DFT (LDA) predicts that N2TaTi in P-6m2 (at 4 GPa) has a volume of 10 Å³/atom.